Calculated properties

Compound	Case	Functional	Remark	Result
InGaZnO4 in the amorphous phase	O atom (bonded to 3 In and 1 Zn; 3.79 Å from the defect) at interstitial H (charge -1; as H on metal; nearest metals Ga at 1.6 Å, Zn at 1.8 Å, Ga at 2.9 Å, In at 3.0 Å and Ga at 3.2 Å)	r2SCAN meta-GGA	not checked against measurements; a learned potential made the glass; usually not the lowest form at this charge; without the cell's charged background, about 0.2 eV higher per unit of positive charge; with the core hole its sign may differ	O 1s binding energy shift without final-state effects, relative to the O average in the defect-free film 0.23 eV; initial-state O 1s core-level binding energy shift relative to the same atom in the defect-free structure -0.04 eV
clean Co(0001) vs. amorphous SiO2 with 4.1 OH/nm²	initial uptake of (cyclopentadienyl)trimethoxohafnium with no inhibitor, precursor pressure at the surface 10 Pa	transition-state theory on optB88-vdW//r²SCAN+rVV10 (no better than guessing on published processes)	r2SCAN+rVV10 missed its lab check on sticking probabilities; first steps on ideal surfaces, not a film's selectivity; one patch of a glass that a learned potential made; the slab has a lower form; this approach missed its lab check on selectivity; uptake on Co(0001) may be too high	lg of the substrate-to-substrate uptake rate ratio, Co(0001) divided by SiO2, T = 150 °C 0.0; lg of the substrate-to-substrate uptake rate ratio, Co(0001) divided by SiO2, T = 250 °C 0.0; lg of the substrate-to-substrate uptake rate ratio, Co(0001) divided by SiO2, T = 350 °C 0.0
the gas-phase dissociation SiH3Br → SiH3 + Br	-	B2GP-PLYP-D3(BJ)//ωB97X-D3(BJ)	not checked against measurements	bond dissociation energy (BDE) at 0 K 3.87 eV
reaction Cu(dmap)* → Cu(CH3N(CH3)CH2C(CH3)O)* + H* on Cu(111)	dmap: 1-dimethylamino-2-propoxide	r²SCAN+rVV10//rev-vdW-DF2	the same calculation in rev-vdW-DF2 missed its lab check; the barrier may be too low, as DFT didn't follow the whole path	activation energy from the adsorbed reactant 1.38 eV
aqueous Si-Ge scission with OH⁻ as the etching species (SiF3-GeH3 cluster for SiGe)	3 additional explicit H₂O, etchant at 1 mol L⁻¹, associative reaction path	ωB97M-V/SMD//B3LYP-D4	this method missed its lab check; no saddle was found, so a constrained structure stands in for it	electronic energy of TS1 (Si–O bond formation) relative to the isolated reactants -19.6 kJ/mol; electronic energy of the fourth transition state relative to the separated reactants (Si-O forms) -91.0 kJ/mol
*SiH2F2 → *SiH2F + *F over Ir(211)	-	RPBE//rev-vdW-DF2	it probably has a faster way to split	transition-state energy referenced to the vapor-phase reactant 0.95 eV
bare monoclinic ZrO2(-111)	surface Zr atom (bonded to 6 O, and to N of the adsorbate; 0.9 Å below the adsorbate-free surface's top heavy atom; one of 3 alike) beside reacted Zr(NMe2)4 (split into C6H18N3Zr (on O and Zr) and C2H6N (on Zr)), coverage 0.75 per nm²	r²SCAN ΔSCF on r²SCAN+rVV10 geometries	its lab check passed, but had no case like this; other products may be lower; less sure for a transition metal in a compound	Zr 3d5/2 CLS relative to the substrate component -0.17 eV; Zr 3d5/2 CLS in the initial-state approximation, relative to the substrate peak -0.12 eV; Zr 3d5/2 core-level shift from the substrate line (final-state part only) -0.05 eV
amorphous In-Ga-Zn oxide (In:Ga:Zn = 1:1:2)	O atom (bonded to 1 Ga and 2 Zn; 3.43 Å from the defect) at interstitial H (charge -1; as a hydroxyl; nearest metals Zn at 2.3 Å, Zn at 2.5 Å, Zn at 2.6 Å, In at 2.9 Å and Zn at 2.9 Å)	r2SCAN meta-GGA	not checked against measurements; a learned potential made the glass; it may ionize in a larger cell; metals trap two of the electrons, and in HSE06 such forms are almost never as stable as charge +1; includes a lasting rearrangement of the glass; without the cell's charged background, about 0.2 eV higher per unit of positive charge; with the core hole its sign may differ	O 1s binding energy shift without final-state effects, relative to the O average in the defect-free film -0.26 eV; initial-state O 1s core-level binding energy shift relative to the same atom in the defect-free structure 0.09 eV
Si-terminated hexagonal MoSi2(10-11) with adsorbed Mo(C6H6)	-	rev-vdW-DF2	-	net adsorbate charge (Bader partitioning of the electron density) 0.36 e; Δφ on adsorption at 1.07 nm² per adsorbate -0.94 eV; maximum harmonic vibrational wavenumber of the adsorbate 3116 cm⁻¹
V_N in an amorphous-HfO2 stack between TaN(001) electrodes	electrode plane in contact with the oxide, interface 1, first shell of 1 Hf + 5 Ta, defect coverage 8.0×10¹³ cm⁻²	r2SCAN meta-GGA	one site in one model; not checked against measurements	defect formation energy at the electrode Fermi level, referenced to N2 molecules 2.35 eV
CHCHCC adsorbed on Mo(110)	-	RPBE//rev-vdW-DF2	the same calculation in rev-vdW-DF2 missed its lab check	E_f (vs. CH4(g), H2(g)) 4.43 eV
β-Si3N4(0001) functionalized with NH2 at 6.0/nm² and NH at 6.0/nm²	band of the symmetric N-H stretch of weakly hydrogen-bonded NH2 bonded to Si (one mode per cell) at the reacting site after the step N-MoCl4* + NH3 → N-MoCl3(NH2)* + HCl (earlier: MoCl5 binds at N-H and loses Cl as HCl; one surface proton had also moved), simulation cell of 1.5 nm²	DFT (PBEsol)	such values missed their lab check in r2SCAN+rVV10; the product may have lower forms	harmonic vibrational wavenumber ν̃ 3356 cm⁻¹